DFT results

* NbNO [C2/m, #12]: r2SCAN frequency of the highest optical mode at Γ in the computed cell 931.5 1/cm
* Cu2Ge3O8 [C2/m]: revPBE0 (remark: not the ground state) frequency of the highest optical mode at Γ in the computed cell 744.0 1/cm, largest atomic spin magnetic moment 0.789 μ_B
* Mg2TeSe [Pmc2_1, #26]: r2SCAN frequency of the highest optical mode at Γ in the computed cell 298.2 1/cm, MgTe–MgSe mixing energy (P63mc endmembers as reference) 13.47 meV per atom
* In2Y4O9 [Cm, #8]: r2SCAN frequency of the highest optical mode at Γ in the computed cell 627.3 1/cm
* Ba2RaSe3 [P-3m1, #164]: HSE06 frequency of the highest optical mode at Γ in the computed cell 153.3 1/cm
* Ca2C3 [Pnnm, #58]: PET-OMat-S (machine-learned potential) frequency of the highest optical mode at Γ in the computed cell 1675 1/cm
* Sn6Se2TeS3 [C2, #5]: PET-MAD-S 1.6 (machine-learned potential) (remark: doubtful: the cells may differ in a second way, such as a distortion that only some of them made, so their differences needn't come from the stated change) frequency of the highest optical mode at Γ in the computed cell 203.7 1/cm
* Ba4As9P3 [P1]: r2SCAN frequency of the highest optical mode at Γ in the computed cell 435.4 1/cm, BaP3–BaAs3 mixing energy (P21/c endmembers as reference) 2.001 meV per atom
* Sn2Ge3 [C2/m, #12]: GFN1-xTB (tight binding) frequency of the highest optical mode at Γ in the computed cell 255.8 1/cm
* CoSi2 [I4/mcm, #140]: SevenNet-l3i5 (machine-learned potential) frequency of the highest optical mode at Γ in the computed cell 374.9 1/cm
* AlInCu2SeS3 [P1, #1]: HSE06 frequency of the highest optical mode at Γ in the computed cell 425.1 1/cm, Cu2InAlS4–Cu2InAlSe4 mixing energy (I-4 endmembers as reference) 4.319 meV per atom
* BiSb3Te6 [Cm]: r²SCAN+D3(BJ) frequency of the highest optical mode at Γ in the computed cell 170.9 1/cm, Bi2Te3–Sb2Te3 mixing energy (R3m endmembers as reference) 1.284 meV per atom
* MgHgTe2 [P-4m2]: PET-OMat-S (machine-learned potential) frequency of the highest optical mode at Γ in the computed cell 241.5 1/cm, HgTe–MgTe mixing energy (F-43m endmembers as reference) 9.940 meV per atom
* In5Ga2P7 [Imm2, #44]: HSE06 frequency of the highest optical mode at Γ in the computed cell 365.9 1/cm
* Sn4RhRu [I422, #97]: HSE06 frequency of the highest optical mode at Γ in the computed cell 241.3 1/cm
* CdPt2Rh [C2/m, #12]: MACE-MPA-0 (machine-learned potential) frequency of the highest optical mode at Γ in the computed cell 202.3 1/cm
* CsSiH2 [C2, #5]: r²SCAN+D4 frequency of the highest optical mode at Γ in the computed cell 1938 1/cm
* Ca2C4N4SeS3 [P1, #1]: r2SCAN frequency of the highest optical mode at Γ in the computed cell 2084 1/cm
* ZnK2MgH6 [Fm-3m, #225]: LDA frequency of the highest optical mode at Γ in the computed cell 1400 1/cm
* Cd2Ge2PSbAs2 [C2, #5]: r2SCAN frequency of the highest optical mode at Γ in the computed cell 349.4 1/cm
* In2SeBrCl3 [Fmm2]: MACE-MPA-0 (machine-learned potential) frequency of the highest optical mode at Γ in the computed cell 240.7 1/cm, In2SeCl4–In2SeBr4 mixing energy (I4/mmm endmembers as reference) 2.601 meV per atom
* NbAu3S3Te [R3m, #160]: HSE06 frequency of the highest optical mode at Γ in the computed cell 393.5 1/cm
* CoPSe [P2_13, #198]: r2SCAN frequency of the highest optical mode at Γ in the computed cell 405.6 1/cm
* PbCdLa2O4Br2 [Amm2, #38]: r2SCAN frequency of the highest optical mode at Γ in the computed cell 554.8 1/cm, LaPbO2Br–LaCdO2Br mixing energy (I4mm endmembers as reference) -1.274 meV per atom